Relaxed structures from a DFT study of Ti on Si's site at the Si core of the 90° Shockley partial in SiC (F-43m)

They can include metastable forms and reference structures, such as a clean host or a free molecule. Learned potentials proposed many of the starting structures, and made any amorphous part.

The defect in the dipole's cell (C288Si287Ti, charge +3, net moment 1 μB), relaxed in r2SCAN:
576
Lattice="15.0888 -15.1411 0.0158 16.9147 15.1411 -0.0209 0 0 12.3218" pbc="T T T"
C 15.71 -12.924 0.013
Si 17.447 -12.269 0.018
C 12.055 -10.421 0.012
C 17.392 -10.39 0.011
Si 13.834 -9.783 0.012
C 8.446 -7.885 0.018
C 13.825 -7.887 0.007
Si 10.247 -7.26 0.006
Si 15.608 -7.255 0.006
C 20.928 -5.374 0.004
Si 22.702 -4.78 0.02
Si 6.651 -4.658 0.009
C 22.755 -2.897 0.021
C 27.852 -2.919 0.007
C 6.644 -2.659 0.002
Si 2.892 -2.19 0.018
C 2.634 -0.301 0.042
Si 0.809 0.328 0.011
C 27.268 2.154 0.006
Si 29.043 2.824 -0.004
C 12.833 4.731 -0.001
C 18.148 4.738 -0.003
C 23.546 4.682 0.028
Si 25.351 5.322 0.005
Si 14.614 5.365 -0.002
Si 19.951 5.361 0.003
C 9.339 7.242 -0.002
C 14.629 7.243 0.003
C 19.978 7.268 0.001
Si 11.106 7.855 0.017
Si 16.4 7.885 -0.002
Si 21.772 7.901 0.007
C 11.085 9.713 0.046
C 16.371 9.773 -0.005
C 21.771 9.832 -0.003
Si 12.833 10.355 0.004
Si 18.137 10.411 -0.006
C 18.05 12.303 -0.012
Si 14.477 12.906 -0.017
Si 23.541 2.754 0.064
Si 24.527 -2.322 0.169
C 25.058 -0.5 0.606
C 26.593 -0.495 1.316
C 13.056 -12.938 1.549
C 20.025 -10.351 1.542
C 11.134 -7.897 1.55
C 16.492 -7.882 1.546
C 21.774 -7.869 1.541
Si 12.933 -7.266 1.548
Si 18.259 -7.243 1.545
C 12.971 -5.361 1.544
C 18.293 -5.365 1.54
C 7.564 -5.288 1.55
Si 9.39 -4.706 1.531
Si 14.777 -4.737 1.542
Si 20.068 -4.746 1.543
C 20.149 -2.864 1.535
C 9.457 -2.789 1.504
C 14.878 -2.842 1.538
Si 21.925 -2.268 1.55
Si 11.333 -2.195 1.523
Si 16.697 -2.207 1.532
C 22.167 -0.379 1.484
C 11.596 -0.299 1.509
C 16.917 -0.319 1.515
Si 13.432 0.331 1.516
Si 18.753 0.314 1.491
Si 30.177 0.31 1.514
Si 8.423 0.529 1.541
C 3.257 2.244 1.539
C 13.606 2.21 1.528
C 18.947 2.201 1.522
C 8.39 2.336 1.528
Si 15.406 2.849 1.529
Si 20.789 2.806 1.529
Si 4.961 2.929 1.537
Si 10.181 2.922 1.539
C 15.481 4.732 1.536
C 20.842 4.712 1.54
C 26.243 4.662 1.539
C 10.2 4.767 1.536
Si 6.682 5.427 1.522
Si 11.978 5.372 1.542
Si 17.27 5.37 1.536
C 17.293 7.262 1.538
C 22.671 7.257 1.549
Si 13.747 7.87 1.544
Si 19.078 7.897 1.539
C 13.719 9.745 1.546
C 19.061 9.799 1.535
Si 15.469 10.394 1.535
Si 20.843 10.444 1.538
C 15.383 12.28 1.524
Si 17.12 12.93 1.526
C 16.902 14.822 1.524
Si 14.811 -12.294 1.554
C 14.739 -10.407 1.551
Si 11.131 -9.816 1.554
Si 16.501 -9.766 1.552
Si 23.546 -7.283 1.55
Si 7.547 -7.24 1.558
C 23.545 -5.441 1.557
Si 25.296 -4.835 1.623
C 3.87 -2.789 1.554
Si 26.97 -2.33 1.554
Si 5.658 -2.117 1.584
Si 3.499 0.375 1.555
Si 26.267 2.721 1.552
Si 22.652 5.326 1.566
C 11.983 7.232 1.553
C 25.267 -2.995 1.714
C 5.404 -0.24 1.663
C 24.381 2.106 1.655
Si 23.918 0.232 1.867
C 9.079 -0.303 3.017
C 19.535 -0.333 3.049
C 29.287 -0.339 3.013
Si 21.335 0.27 3.014
Si 27.404 0.262 2.963
C 15.719 -12.925 3.093
Si 17.457 -12.275 3.102
C 12.052 -10.429 3.091
C 17.394 -10.397 3.093
Si 13.832 -9.787 3.09
Si 19.14 -9.743 3.092
C 8.444 -7.888 3.096
C 13.826 -7.892 3.087
C 19.131 -7.878 3.086
Si 10.243 -7.255 3.091
Si 15.608 -7.258 3.085
Si 20.892 -7.258 3.084
C 15.648 -5.367 3.081
C 20.904 -5.408 3.084
C 10.27 -5.329 3.085
Si 22.672 -4.839 3.09
Si 6.66 -4.655 3.1
Si 12.09 -4.725 3.084
Si 17.434 -4.734 3.08
C 22.677 -3.016 3.086
C 27.856 -2.904 3.101
C 12.171 -2.814 3.086
C 17.533 -2.846 3.073
C 6.672 -2.673 3.105
Si 2.892 -2.19 3.089
Si 8.601 -2.16 3.058
Si 14.024 -2.207 3.078
Si 19.326 -2.22 3.072
C 2.666 -0.296 3.089
C 14.236 -0.316 3.069
Si 0.835 0.329 3.073
Si 16.08 0.325 3.061
Si 10.848 0.356 3.074
C 10.995 2.231 3.066
C 16.261 2.21 3.066
C 21.65 2.158 3.092
C 27.244 2.16 3.065
C 5.805 2.371 3.093
Si 18.076 2.842 3.065
Si 29.032 2.813 3.062
Si 12.779 2.86 3.071
Si 7.538 3.004 3.075
C 12.836 4.731 3.079
C 18.15 4.735 3.073
C 23.542 4.68 3.127
C 7.567 4.831 3.062
Si 25.35 5.319 3.086
Si 9.336 5.41 3.076
Si 14.615 5.366 3.077
Si 19.953 5.358 3.079
C 14.629 7.244 3.082
C 9.339 7.254 3.08
C 19.978 7.267 3.079
Si 11.11 7.851 3.099
Si 16.4 7.885 3.078
Si 21.773 7.901 3.086
C 11.096 9.699 3.127
C 16.371 9.773 3.075
C 21.773 9.832 3.078
Si 12.833 10.359 3.092
Si 18.136 10.411 3.073
C 18.05 12.303 3.064
Si 14.473 12.915 3.056
Si 23.529 2.754 3.184
Si 24.359 -2.345 3.265
Si 6.003 0.533 3.254
C 23.842 -0.512 3.729
Si 8.107 0.538 4.335
C 22.3 -0.499 4.4
C 26.736 -0.383 4.547
C 13.042 -12.942 4.624
Si 14.806 -12.301 4.632
C 14.735 -10.412 4.631
C 20.024 -10.349 4.643
Si 11.15 -9.794 4.632
Si 16.498 -9.77 4.632
C 11.144 -7.886 4.628
C 16.489 -7.886 4.627
C 21.775 -7.864 4.627
Si 12.938 -7.26 4.625
Si 23.547 -7.272 4.637
Si 7.545 -7.248 4.639
Si 18.256 -7.247 4.626
C 12.977 -5.36 4.619
C 18.289 -5.372 4.622
C 23.548 -5.424 4.642
C 7.557 -5.31 4.637
Si 20.062 -4.759 4.621
Si 9.374 -4.697 4.633
Si 14.78 -4.736 4.619
C 20.135 -2.888 4.616
C 3.828 -2.825 4.627
C 9.416 -2.759 4.639
C 14.882 -2.842 4.613
Si 21.908 -2.325 4.608
Si 26.965 -2.273 4.63
Si 5.594 -2.156 4.641
Si 11.303 -2.186 4.641
Si 16.698 -2.206 4.612
C 16.909 -0.318 4.603
Si 13.444 0.342 4.623
Si 18.729 0.318 4.592
Si 30.158 0.307 4.571
C 3.253 2.235 4.635
C 13.618 2.218 4.612
C 18.934 2.206 4.609
C 8.426 2.342 4.578
Si 20.768 2.819 4.616
Si 26.338 2.801 4.637
Si 4.959 2.935 4.639
Si 10.181 2.923 4.595
Si 15.418 2.851 4.609
C 15.485 4.734 4.616
C 20.833 4.72 4.624
C 26.278 4.706 4.622
C 10.21 4.773 4.609
Si 22.644 5.335 4.648
Si 6.685 5.431 4.61
Si 11.982 5.379 4.621
Si 17.272 5.367 4.615
C 11.988 7.237 4.636
C 17.29 7.257 4.617
C 22.665 7.257 4.63
Si 13.751 7.871 4.624
Si 19.072 7.887 4.619
C 13.723 9.742 4.625
C 19.047 9.784 4.614
Si 15.47 10.398 4.614
Si 20.823 10.42 4.616
C 15.383 12.287 4.601
Si 17.123 12.932 4.602
C 16.908 14.825 4.585
Si 25.306 -4.822 4.681
C 25.282 -2.973 4.738
C 5.204 -0.282 4.724
C 11.565 -0.287 4.657
Si 3.432 0.349 4.661
C 24.554 2.14 4.74
Si 24.988 0.258 4.952
C 7.893 -0.286 6.021
Si 21.509 0.262 6.043
Si 8.347 -2.172 6.118
Si 19.338 -2.217 6.147
C 14.269 -0.319 6.148
C 19.621 -0.335 6.094
C 29.368 -0.342 6.125
Si 16.086 0.325 6.142
Si 27.569 0.261 6.08
C 21.681 2.159 6.134
C 11.039 2.33 6.149
Si 18.074 2.845 6.149
Si 7.575 2.969 6.121
C 7.574 4.808 6.14
Si 9.341 5.404 6.148
C 18.045 12.3 6.148
Si 14.478 12.906 6.143
C 15.711 -12.927 6.176
Si 17.45 -12.276 6.181
C 12.055 -10.423 6.173
C 17.393 -10.394 6.175
Si 13.834 -9.784 6.171
Si 19.138 -9.73 6.173
C 8.445 -7.889 6.179
C 13.826 -7.89 6.166
C 19.136 -7.863 6.169
Si 10.245 -7.261 6.168
Si 15.608 -7.256 6.165
Si 20.903 -7.239 6.166
C 15.648 -5.365 6.16
C 20.928 -5.372 6.167
C 10.279 -5.342 6.158
Si 22.703 -4.779 6.181
Si 6.61 -4.709 6.174
Si 12.097 -4.736 6.159
Si 17.435 -4.731 6.16
C 22.755 -2.897 6.181
C 27.853 -2.917 6.167
C 6.548 -2.802 6.173
C 12.195 -2.834 6.152
C 17.537 -2.842 6.152
Si 2.885 -2.198 6.176
Si 14.037 -2.21 6.153
C 2.636 -0.307 6.201
Si 0.813 0.325 6.169
Si 6.056 0.391 6.211
Si 10.968 0.505 6.22
C 16.262 2.211 6.151
C 27.268 2.154 6.166
C 5.875 2.269 6.161
Si 23.54 2.753 6.224
Si 29.042 2.823 6.156
Si 12.821 2.901 6.152
C 18.147 4.734 6.157
C 23.545 4.68 6.189
C 12.854 4.758 6.161
Si 25.35 5.32 6.166
Si 14.628 5.379 6.159
Si 19.947 5.354 6.163
C 9.341 7.248 6.157
C 14.635 7.253 6.164
C 19.968 7.255 6.162
Si 11.107 7.859 6.178
Si 16.403 7.888 6.159
Si 21.758 7.882 6.168
C 11.086 9.717 6.206
C 16.37 9.775 6.156
C 21.74 9.792 6.159
Si 12.834 10.357 6.164
Si 18.134 10.408 6.154
Si 24.527 -2.322 6.33
C 25.059 -0.5 6.767
Si 8.719 0.542 7.43
C 26.594 -0.495 7.477
C 9.417 -2.745 7.629
C 22.166 -0.379 7.645
C 8.437 2.337 7.649
C 13.053 -12.939 7.709
Si 14.808 -12.295 7.714
C 14.737 -10.408 7.712
C 20.03 -10.364 7.703
Si 11.131 -9.817 7.713
Si 16.498 -9.765 7.711
C 11.135 -7.9 7.708
C 16.491 -7.882 7.706
C 21.774 -7.872 7.703
Si 12.934 -7.269 7.706
Si 23.546 -7.282 7.71
Si 7.546 -7.247 7.721
Si 18.258 -7.241 7.706
C 12.975 -5.365 7.7
C 18.293 -5.363 7.702
C 23.545 -5.441 7.718
C 7.557 -5.306 7.71
Si 9.375 -4.691 7.677
Si 14.779 -4.738 7.7
Si 20.068 -4.745 7.705
C 20.149 -2.863 7.696
C 3.841 -2.809 7.722
C 14.884 -2.842 7.694
Si 21.926 -2.268 7.711
Si 26.97 -2.33 7.715
Si 5.623 -2.163 7.73
Si 11.328 -2.19 7.672
Si 16.701 -2.206 7.691
C 11.677 -0.307 7.709
C 16.924 -0.318 7.675
Si 13.487 0.339 7.693
Si 18.757 0.314 7.652
Si 30.174 0.31 7.673
Si 3.468 0.356 7.737
C 3.264 2.235 7.705
C 13.626 2.219 7.692
C 18.948 2.201 7.684
Si 26.267 2.72 7.713
Si 20.789 2.805 7.691
Si 4.977 2.916 7.686
Si 15.421 2.854 7.694
Si 10.197 2.96 7.692
C 15.487 4.736 7.698
C 20.841 4.71 7.702
C 26.242 4.661 7.701
C 10.213 4.795 7.697
Si 22.651 5.323 7.728
Si 6.688 5.423 7.677
Si 11.988 5.388 7.703
Si 17.273 5.37 7.698
C 11.988 7.243 7.715
C 22.668 7.25 7.71
C 17.291 7.26 7.7
Si 13.751 7.876 7.706
Si 19.073 7.89 7.7
C 13.719 9.749 7.708
C 19.049 9.789 7.697
Si 15.469 10.395 7.697
Si 20.827 10.426 7.698
C 15.381 12.28 7.686
Si 17.117 12.929 7.686
C 16.895 14.82 7.681
Si 25.296 -4.834 7.784
C 5.377 -0.264 7.79
C 24.38 2.106 7.816
C 25.267 -2.994 7.875
Si 23.918 0.232 8.027
C 9.037 -0.268 9.083
Si 27.403 0.262 9.124
Si 19.137 -9.744 9.244
C 13.825 -7.892 9.247
C 19.13 -7.879 9.244
Si 10.243 -7.255 9.244
Si 15.607 -7.257 9.245
Si 20.892 -7.261 9.243
C 15.648 -5.367 9.241
C 20.904 -5.409 9.245
C 10.272 -5.327 9.228
Si 12.094 -4.731 9.235
Si 17.434 -4.732 9.241
C 22.677 -3.016 9.247
C 12.181 -2.825 9.226
C 17.534 -2.845 9.234
Si 14.034 -2.209 9.232
Si 19.326 -2.219 9.234
Si 8.591 -2.14 9.198
C 14.266 -0.318 9.241
C 19.536 -0.332 9.212
C 29.285 -0.339 9.174
Si 0.813 0.327 9.234
Si 16.096 0.325 9.228
Si 21.336 0.271 9.176
Si 10.854 0.36 9.227
C 10.999 2.239 9.221
C 16.265 2.21 9.232
C 27.243 2.16 9.226
C 5.836 2.332 9.244
Si 18.079 2.843 9.229
Si 29.03 2.813 9.223
Si 12.784 2.862 9.232
Si 7.57 2.979 9.197
C 12.839 4.734 9.24
C 18.151 4.735 9.236
C 7.572 4.814 9.213
Si 25.351 5.318 9.249
Si 9.339 5.413 9.234
Si 14.617 5.367 9.238
Si 19.953 5.357 9.241
C 14.63 7.244 9.243
C 9.338 7.256 9.242
C 19.978 7.265 9.24
Si 16.4 7.884 9.24
Si 21.773 7.899 9.246
C 16.368 9.771 9.238
C 21.771 9.829 9.238
Si 18.132 10.407 9.235
C 18.041 12.298 9.229
Si 14.471 12.915 9.218
C 15.713 -12.925 9.253
Si 17.45 -12.272 9.255
C 12.051 -10.429 9.251
C 17.391 -10.395 9.25
Si 13.831 -9.788 9.25
C 8.444 -7.889 9.259
Si 22.672 -4.839 9.251
Si 6.66 -4.661 9.254
C 27.855 -2.904 9.263
C 6.664 -2.679 9.252
Si 2.878 -2.196 9.255
C 2.626 -0.302 9.255
C 21.65 2.158 9.254
Si 23.529 2.754 9.346
C 23.543 4.68 9.29
Si 11.11 7.853 9.261
C 11.095 9.7 9.289
Si 12.832 10.359 9.254
Si 24.359 -2.346 9.427
Si 5.958 0.503 9.388
C 23.842 -0.512 9.891
Si 8.249 0.55 10.536
C 22.301 -0.5 10.562
C 26.736 -0.383 10.709
Si 30.153 0.307 10.734
C 8.426 2.362 10.731
C 13.039 -12.942 10.785
Si 14.803 -12.3 10.792
C 14.734 -10.411 10.792
C 20.023 -10.351 10.788
Si 11.15 -9.793 10.792
Si 16.497 -9.768 10.791
C 11.144 -7.884 10.786
C 16.488 -7.885 10.787
C 21.776 -7.871 10.786
Si 12.938 -7.261 10.785
Si 23.547 -7.275 10.799
Si 7.548 -7.242 10.801
Si 18.256 -7.247 10.784
C 12.976 -5.36 10.777
C 18.288 -5.372 10.782
C 23.547 -5.426 10.804
C 7.567 -5.294 10.794
Si 20.061 -4.759 10.782
Si 25.305 -4.823 10.843
Si 9.39 -4.703 10.776
Si 14.78 -4.737 10.779
C 20.135 -2.888 10.778
C 3.834 -2.823 10.794
C 9.456 -2.779 10.759
C 14.883 -2.844 10.773
Si 21.908 -2.325 10.769
Si 26.964 -2.273 10.792
Si 5.603 -2.159 10.771
Si 11.332 -2.202 10.775
Si 16.698 -2.206 10.774
C 5.12 -0.311 10.773
C 11.581 -0.306 10.786
C 16.914 -0.318 10.771
Si 13.438 0.332 10.781
Si 18.732 0.318 10.757
Si 3.386 0.363 10.818
C 3.247 2.243 10.784
C 13.606 2.21 10.775
C 18.935 2.207 10.773
Si 15.41 2.847 10.774
Si 20.769 2.821 10.779
Si 26.338 2.801 10.799
Si 4.956 2.934 10.785
Si 10.182 2.928 10.753
C 15.481 4.731 10.778
C 20.835 4.723 10.786
C 26.279 4.706 10.784
C 10.21 4.774 10.769
Si 22.646 5.338 10.81
Si 6.686 5.421 10.762
Si 11.981 5.377 10.781
Si 17.271 5.367 10.777
C 11.987 7.234 10.797
C 17.291 7.257 10.779
C 22.668 7.263 10.792
Si 13.75 7.869 10.785
Si 19.074 7.889 10.78
C 13.722 9.74 10.787
C 19.051 9.786 10.776
Si 15.469 10.396 10.776
Si 20.829 10.423 10.776
C 15.38 12.286 10.764
Si 17.119 12.932 10.766
C 16.899 14.825 10.751
C 25.282 -2.974 10.899
C 24.555 2.14 10.902
Si 24.988 0.257 11.114
C 8.733 -0.238 12.223
Ti 6.27 0.341 12.228
Si 21.509 0.262 12.204
Si 27.569 0.261 12.243
Si 19.139 -9.73 12.329
C 19.137 -7.863 12.325
Si 20.903 -7.241 12.325
C 15.646 -5.365 12.323
C 10.282 -5.344 12.316
Si 12.1 -4.736 12.32
Si 17.434 -4.732 12.321
C 12.198 -2.835 12.312
C 17.536 -2.843 12.315
Si 8.549 -2.168 12.29
Si 14.037 -2.211 12.314
Si 19.337 -2.217 12.309
C 14.258 -0.322 12.31
C 19.621 -0.335 12.257
C 29.367 -0.342 12.29
Si 16.077 0.323 12.305
Si 10.814 0.403 12.303
C 16.257 2.209 12.313
C 21.682 2.159 12.295
C 5.837 2.305 12.308
C 10.97 2.253 12.307
Si 18.071 2.846 12.311
Si 12.776 2.862 12.314
Si 7.559 2.969 12.282
C 7.569 4.805 12.303
Si 9.339 5.397 12.31
